Simulation summary

Task: estimate the transition-state theory with Eckart tunneling on ωB97M-V//ωB97X-D3(BJ) result for the addition reaction WOF4 + HI → W(OH)F4I in the gas phase (remark: not checked against measurements; may be far slower at low pressure).
Answer: high-pressure-limit log₁₀(reaction efficiency per collision) at 100 °C -17.9, high-pressure-limit log₁₀(reaction efficiency per collision) at 200 °C -14.9, high-pressure-limit log₁₀(reaction efficiency per collision) at 300 °C -13.0 and high-pressure-limit log₁₀(reaction efficiency per collision) at 400 °C -11.5

Task: estimate the rev-vdW-DF2//r2SCAN+rVV10 result for the etch step (*O)3Si(OCH3) + HF(g) + H2O(g) → (*O)3SiF + CH3OH(g) + H2O(g) (HF replacing OCH3, with H2O as the proton's relay) on low-cristobalite SiO2(101) carrying 4.9 single silanol (≡Si–OH) sites per nm² (1.63 nm² supercell) (remark: not checked against measurements).
Answer: co-adsorption energy of the two reactant molecules (negative if bound) -1.33 eV, ΣE(isolated products) − ΣE(isolated reactants) -0.13 eV, ΔEr for the most favorable site identified (isolated reactants → isolated products) -0.23 eV, ΔE (separated reactants → adsorbed products) -1.12 eV and product desorption energy (total for both gas molecules) 0.99 eV

Q: What does PBEsol ΔSCF on r2SCAN geometries give for the B_Si–Ni_i complex in diamond cubic Si (Fd-3m, no. 227) (charge -1, atom: Si with 1 B at 2.14 Å, 1 Ni at 2.37 Å and 3 Si at 2.37 to 2.43 Å, 2.1 Å from the defect) (remark: such values missed their lab check; one k-point can split like atoms by about 0.3 eV; the frozen core may make Si's shifts 10 to 20% too large)?
A: The Si 2p XPS chemical shift relative to the defect-free host is -0.21 eV.

Q: What does HSE06-D3(BJ)//r2SCAN+rVV10 give for Mo(CO)6 adsorbed on a full inhibitor layer of acetic acid (bound by AcOH + NH2* → C2H3O2* + NH3; 4.3 per nm²), less one molecule per cell, on amorphous Si3N4 with 4.3 NH2 and 4.3 NH per nm² (1.16 nm² cell) (remark: not checked against measurements; one patch of a glass that a learned potential made; the slab has a lower form)?
A: The E_ads of the molecule (negative = bound) is -0.65 eV.

Task: estimate the ωB97M(2)//PBE0-D3(BJ) result for the gas-phase reaction WOBr4 + NH3 → WOBr3(NH2) + HBr (remark: not checked against measurements).
Answer: reaction enthalpy at 298 K 24.6 kJ/mol

Q: What does r2SCAN+rVV10 give for (010)-oriented NiSi (Pnma axes, b shortest) with 7.1 bromine atoms per square nanometer adsorbed on its previously bare surface (surface unit cell of 1.13 nm²) (remark: a rebuilt layer, which a real surface needn't reach; from a provisional projection; the starting surface has a lower form)?
A: The Br-Si ICOHP (avg.), added Br attached to 1 Si is -5.57 eV and the mean BO(Br–Si) by ICOBI, added Br bonded to 1 Si is 0.80.

Task: estimate the rev-vdW-DF2//r2SCAN+rVV10 result for the reaction Mo(CO)6 → Mo(CO)5* + CO at a full inhibitor layer of (dimethylamino)dimethyl(octyl)silane (bound by SiMe2(nOct)(NMe2) + H* → SiC10H23* + C2H7N; 2.7 per nm²), less one molecule per cell, on amorphous Al2O3 with 7.2×10¹⁴ OH/cm² (1.11 nm² surface unit cell) (remark: not checked against measurements; one patch of a glass that a learned potential made; the slab has a lower form).
Answer: reaction energy to the adsorbed products, relative to the separated reactants 0.77 eV

Q: What does HSE06 ΔSCF on r2SCAN+rVV10 geometries give for a C atom (in C9H24HfN3; bonded to 3 H and N; one of 3 alike) of the adsorbed product of the step N-H* + Hf(NEtMe)4 → N-Hf(NEtMe)3* + HNEtMe on AlN(10-10) surface with every topmost Al capped by one NH2 and every topmost N by one H (surface concentration Γ = 1.08 nm⁻²) (remark: its lab check passed, but had no case like this; the product may have lower forms)?
A: The C 1s core-level binding energy (CLBE, from the surface's pre-adsorption vacuum level, aligned to one measured peak) is 289.23 eV.

Task: estimate the PBEsol + a wind-force scattering model result for the vacancy-mediated jump of one Ga solute atom into an adjacent vacant W site in W (Im-3m, no. 229) (2.74 Å hop along (0.5, 0.5, 0.5) in fractional coordinates) (remark: the same calculation in r2SCAN missed its lab check; the calculated sign isn't robust; its sign is often wrong in transition metals).
Answer: electromigration wind-force coefficient K, Z*_wind × ρ, with j parallel to the jump vector (negative = force in the direction of electron flow) 27 μΩ cm

Q: What does r²SCAN give for AlN with 50% cation-site Lu doping in the layered-hexagonal (h-BN-type) phase, layers held planar (stress-free, Al24Lu24N48 SQS supercell, one configuration) (remark: not checked against measurements)?
A: The E − Ewz is 116.5 meV per formula unit.

Task: estimate the rev-vdW-DF2//r2SCAN+rVV10 result for a full inhibitor layer of pyridine (bound by pyridine → C5H4N* + ½ H2) on clean molybdenum (110) surface (surface cell area 1.54 nm², 4.6 molecules nm⁻²) (remark: r2SCAN+rVV10 missed its lab check on layers' densities and losses).
Answer: mean reaction energy, ΔE_rxn, per molecule -1.75 eV and reaction energy for refilling the vacancy left by the most weakly bound molecule -0.96 eV

Task: estimate the ωB97M-V/SMD//B3LYP-D4 result for the aqueous cleavage of the Si-C bond of Si(CH2SiH3)F2-CH2SiH3 (a cluster model of SiC or SiCO) by water (3 further explicit waters, in pure water, direct path with no adduct) (remark: this method missed its lab check).
Answer: Eel(reactant complex) − Eel(separated reactants) -21.0 kJ/mol, electronic energy of the transition state relative to the separated reactants (Si-O forms, Si-C breaks and 4 H transfers) 122.4 kJ/mol and electronic energy of the post-reaction complex with respect to the separated reactants -111.2 kJ/mol

Q: What does rev-vdW-DF2 give for CH2CHCHCH adsorbed on N/Ti-terminated TiN(100) (remark: this method missed its lab check)?
A: The ΔE_form (ref. CH4(g) and H2(g)) is 4.89 eV.

Task: estimate the r²SCAN result for a Ga atom (bonded to 5 O; 3.87 Å from the defect) at an O vacancy (charge 0; the missing O was bonded to 1 In, 1 Ga and 1 Zn; nearest metals In at 1.6 Å, Ga at 1.7 Å, Zn at 2.2 Å, Zn at 3.0 Å and Ga at 3.6 Å) in a-InGaZnO4 (remark: not checked against measurements; a learned potential made the glass; with the core hole its sign may differ).
Answer: Ga 1s binding energy shift without final-state effects, relative to the Ga average in the defect-free film 0.46 eV and initial-state Ga 1s core-level shift (CLS) from the same atom's binding energy in the pristine structure -0.01 eV

Q: What does ωB97X-D3(BJ) give for gaseous BOCl2⁻ (singlet, anion of: dichlorooxoboron)?
A: The net atomic charge of boron in the Hirshfeld scheme is 0.10 e, the net atomic charge of oxygen in the Hirshfeld scheme is -0.55 e and the Hirshfeld partial charge on each chlorine atom is -0.28 e.

Q: What does LAK + Landauer transport give for Ti substituting for Ru at the Σ3 (112)[1-10] symmetric tilt grain boundary in CsCl-type RuAl (1.15 solute atoms per nm²) (remark: the same calculation in r2SCAN missed its lab check on pure metals' clean boundaries; may not be converged)?
A: The solute-induced increase in specific grain boundary resistance is 0.237 fΩ m², the RA is 0.934 fΩ m², the mean reflection coefficient for electrons is 56.0 % and the Landauer conductance per unit area is 0.5997 ×10¹⁵ S/m².

Task: estimate the r²SCAN result for amorphous La2O3 with one added K atom (in charge state +1, EF = (E_VBM + E_CBM)/2, averaged over the most favourable site per cell) (remark: not checked against measurements; a learned potential made the glass; the glass settled further in some cells).
Answer: formation energy with μ_K = E(bulk K) -0.99 eV and solution energy with a gas-phase K atom as reference -1.83 eV

Task: estimate the PBEsol result for polar Pca2₁ HfO2 with cation-site fractions of 3.12% Gd and 3.12% Ta (fully relaxed (zero stress), one Hf30GdTaO64 SQS realization, single ferroelectric domain, Voigt axes 1 ∥ long lattice vector and 3 ∥ P counted from fluorite) (remark: not checked against measurements).
Answer: C44 90 GPa, C55 90 GPa and C66 131 GPa

Task: estimate the r2SCAN+rVV10 result for a C atom (bonded to 2 C and O, and to Ta of the surface) of intact adsorbed hexafluoroacetylacetone (enol) on distorted, bare (100) slab of cubic TaN (surface concentration Γ = 0.65 nm⁻²) (remark: the thin slab distorts; the surface is metastable, as it has a lower form).
Answer: lower end of the C–C bond-length range 1.48 angstrom, d_max(C–C) 1.51 angstrom, bond length d(C-O) 1.49 angstrom, adsorbate–surface C–Ta bond length 2.34 angstrom and height above the topmost non-hydrogen atom of the adsorbate-free surface 1.5 angstrom

Q: What does PBE0-D3(BJ)/SMD//B3LYP-D4 give for the aqueous cleavage of the Si-O bond of Si(OH)3-OC2H5 (a cluster model of deposited SiO2) by F⁻ (3 extra explicit H2O, [etchant] = 1 M, associative pathway) (remark: this method missed its lab check; the change with temperature is unreliable)?
A: The per-bond log10 TST rate (rate in s⁻¹) for 1 M etchant at T = 80 °C is 0.2.

Q: What does ωB97M-V//PBE0-D3(BJ) give for the gas-phase reaction LaCp2(SiMe3) → LaCp2 + SiMe3 (remark: not checked against measurements)?
A: The reaction enthalpy for bond cleavage at 298 K is 238.9 kJ/mol, the reaction free energy at 298 K and 1 bar is 189 kJ/mol, the reaction free energy at 500 K and 1 bar is 153 kJ/mol and the reaction free energy at 700 K and 1 bar is 117 kJ/mol.

Task: estimate the HSE06 result for a vacancy of Zr in HfZrO4 (Pc) (net spin 0 μB at charge -2 and 1 μB at charge -3, in a metastable form at charge -2) (remark: one charge is never the lowest (negative U)).
Answer: (2−/3−) triple acceptor level above the valence band 1.73 eV and (2−/3−) triple acceptor level below the conduction band 3.89 eV

Q: What does detailed balance with unit sticking on r2SCAN+rVV10//rev-vdW-DF2 give for CH3NH2 adsorbed on tetragonal MoSi2(110) with mixed Mo/Si termination (remark: the same calculation in rev-vdW-DF2 missed its lab check on binding energies)?
A: The lg(k_des/s⁻¹) at T = 200 °C is 2.4, the lg(k_des/s⁻¹) at T = 300 °C is 4.8 and the lg(k_des/s⁻¹) at T = 400 °C is 6.5.

Task: estimate the LDA result for 6.25 cat.% Gd + 3.12 cat.% Ti co-doped tetragonal ZrO2 (P42/nmc) with compensating O vacancies on 1.56% of O sites (stress-free, Zr29Gd2TiO63 SQS supercell, one configuration) (remark: the same calculation in r2SCAN+rVV10 missed its lab check).
Answer: energy difference from the polar Pca2_1 phase, E − E(Pca2_1) -33.0 meV per formula unit

Q: What does HSE06 give for the Cl_S–N_S complex in 2H-WS2 (2H structure, cell fixed at measured values, net charge 0, local symmetry C_3v)?
A: The average N–W bond length over 3 bonds to the defect N is 1.991 angstrom.

Q: What does LAK on r2SCAN geometries give for an O atom (bonded to 1 In, 1 Ga and 2 Zn; 3.83 Å from the defect) at interstitial H (charge -1; as H on metal; nearest metals Ga at 1.5 Å, Ga at 2.3 Å, Zn at 2.5 Å, Zn at 3.0 Å and Ga at 3.1 Å) in amorphous mixed oxide of indium, gallium and zinc in the atomic proportions 1:1:4 (remark: such values missed their lab check; a learned potential made the glass; usually not the lowest form at this charge)?
A: The ¹⁷O quadrupole coupling constant (C_Q) is 2.32 MHz.

Task: estimate the PBEsol ΔSCF on r2SCAN+rVV10 geometries result for a surface Ru atom (bonded to O and 9 Ru, and to O of the adsorbate; 1.1 Å below the adsorbate-free surface's top heavy atom; one of 2 alike) beside intact adsorbed O3 on (2×2)-O/Ru(0001) (0.25 ML, hcp hollow) (surface concentration Γ = 0.99 nm⁻²) (remark: at best metastable, as a reacted form is lower).
Answer: EB(Ru 3d5/2) (EF = 0, calibrated to one experimental line) 280.27 eV and Ru 3d5/2 CLS relative to the substrate component 0.28 eV

Q: What does scalar-relativistic CCSD(T) give for the isolated neutral Ar–Re diatomic system (most stable electronic state found, E = 0 for the dissociated atoms) (remark: not checked against measurements; lacks spin-orbit coupling, which matters here)?
A: The interatomic potential at 1.6 Å is 13.33 eV, the interatomic potential at 1.8 Å is 6.801 eV, the interatomic potential at 2 Å is 3.518 eV, the interatomic potential at 2.2 Å is 1.972 eV, the interatomic potential at 2.4 Å is 1.171 eV and the interatomic potential at 2.6 Å is 0.707 eV.

Task: estimate the HSE06 result for Si on Hf's site next to interstitial O in monoclinic HfO2 (P21/c) (in its lowest form at each charge) (remark: not checked against measurements).
Answer: (1+/0) donor level above the valence band 1.14 eV, shift per unit pressure of the (+1/0) defect level measured from the valence band edge, ET − EV 31 meV/GPa and pressure coefficient of the energy separation from the (+1/0) level up to the CBM -31 meV/GPa

Q: What does ωB97M-V//ωB97X-D3(BJ) give for the gas-phase dissociation PH2(NMe2)⁺ → PH2 + NMe2⁺ (remark: not checked against measurements; a ground state's spin is unsure; the ion is taken intact, though it has a lower isomer)?
A: The energy change on dissociation at 0 K is 3.81 eV.

Q: What does ωB97X-D3(BJ) give for gaseous SnCl2(OiPr) (name: dichloro(isopropoxo)tin)?
A: The net atomic charge of tin in the Hirshfeld scheme is 0.53 e, the lowest Cl Hirshfeld atomic charge is -0.20 e, the max. Hirshfeld charge on one Cl atom is -0.18 e, the net charge on the O-i-Pr group from Hirshfeld population analysis is -0.15 e, the Hirshfeld Nα − Nβ for the Sn atom is 0.56 and the lowest Hirshfeld spin population on a single Cl atom is 0.13.

Task: estimate the transition-state theory on r2SCAN+rVV10 result for the reaction MoO2Cl2 → MoO2Cl* + Cl* at a full inhibitor layer of (dimethylamino)trimethylsilane (bound by SiMe3(NMe2) → SiC5H14N* + ½ H2; 1.8 per nm²), less one molecule per cell, on clean platinum (111) surface (at a gas pressure of 10 Pa, in a 1.67 nm² simulation cell) (remark: not checked against measurements; an unconfirmed saddle; the product can fall back, so it assumes a further step that takes 1 s; with estimated vibrations).
Answer: log10 of the site-normalised net rate (s⁻¹) at 250 °C, parallel reactions not considered 4.2, log10 of the site-normalised net rate (s⁻¹) at 400 °C, parallel reactions not considered 3.0 and log10 of the site-normalised net rate (s⁻¹) at 550 °C, parallel reactions not considered 0.1